[MACE-MPA-0 (machine-learned potential)] HfTa2C3 (space group P-3m1): formation energy = -0.8 eV/atom
[vdW-DF-cx] BiPd₂As (space group P6̄m2, hexagonal): formation energy = -0.2 eV/atom